At the PET-OMat-S (machine-learned potential) level, Au4 Ge2 Mn1 Ni1 S8 (No. 38) shows a ΔHf of -0.1 eV/atom.

At the PBEsol level, BaWN3 (C2/m) shows a ΔHf of -0.8 eV/atom.

At the r2SCAN level, Ag2 C2 Cd1 O6 (No. 147) (remark: doubtful: it includes the strain energy of another functional's geometry) shows a ΔHf of -1.1 eV/atom.

At the r2SCAN level, Cu4TeSeS6 (P1) shows a ΔHf of -0.1 eV/atom.

At the RPA@PBEsol level, Co2 Ni1 Pd1 (No. 156) (remark: doubtful: it includes the strain energy of another functional's geometry) shows a ΔHf of 0.0 eV/atom.

According to r2SCAN, Ru3Co4Sn2 (P-3m1) (remark: not the ground state; doubtful: it includes the strain energy of another functional's geometry) has a ΔHf of 0.3 eV/atom.

At the PBEsol level, B2 Ti1 (No. 166) shows a ΔHf of -0.7 eV/atom. Experimentally, B2 Ti1 (P6/mmm) has a formation enthalpy of -304.2 kJ/mol, or -1.051 eV/atom (298 K, nitrogen equilibrium measurements).

According to vdW-DF3-opt1, Bi1 In3 Te2 (No. 139) has a ΔHf of -0.2 eV/atom.

According to rev-vdW-DF2, Si2Te3 (P-31m) has a ΔHf of 0.0 eV/atom. In experiments on Si2Te3 (P-31c), the formation enthalpy is -18.6 kcal/mol (298 K).

At the PBEsol level, Al3 B1 Sb7 Tl3 (No. 160) shows a ΔHf of 0.2 eV/atom.

At the TM level, As2 Ge1 Pb1 (No. 122) (remark: doubtful: it relaxed to a cell whose proportions differ from the given one's by over 8%) shows a ΔHf of 0.1 eV/atom.

At the vdW-DF-C09 level, CsRbPdSi2 (P3m1) shows a ΔHf of 0.0 eV/atom.

According to RPA@r²SCAN, ScTiRh2 (P4/mmm) (remark: doubtful: it includes the strain energy of another functional's geometry) has a ΔHf of -0.9 eV/atom.

At the r2SCAN level, Mo1 N2 Zr1 (No. 174) shows a ΔHf of -1.2 eV/atom.

According to HSE06, O1 S2 Sn6 Te3 (No. 12) (remark: doubtful: it includes the strain energy of another functional's geometry) has a ΔHf of -0.3 eV/atom.

At the MS1 level, Se4 Ta1 Ti1 (No. 10) (remark: doubtful: it includes the strain energy of another functional's geometry) shows a ΔHf of -0.9 eV/atom.

At the optPBE-vdW level, ZrPd2Si3 (I4/mmm) shows a ΔHf of -0.5 eV/atom.

At the mBEEF level, Ge1 O1 Zr3 (No. 63) (remark: doubtful: it includes the strain energy of another functional's geometry) shows a ΔHf of -1.6 eV/atom.

At the r2SCAN level, Mn4 Nb1 Ti3 (No. 69) shows a ΔHf of -0.1 eV/atom.

According to r²SCAN+D3(BJ), C18H10Br2N2 (No. 14) has a ΔHf of -0.1 eV/atom.

At the r2SCAN level, Ag2 Cd1 S1 Sn1 Te3 (No. 9) shows a ΔHf of -0.3 eV/atom.

At the r2SCAN level, Al5 Co1 Cu4 (No. 12) shows a ΔHf of -0.3 eV/atom.

At the LDA level, Pt2FeCo (Imm2) shows a ΔHf of 0.0 eV/atom.

At the HSE06 level, Ca1 Sn2 (No. 166) (remark: doubtful: it includes the strain energy of another functional's geometry) shows a ΔHf of -0.5 eV/atom.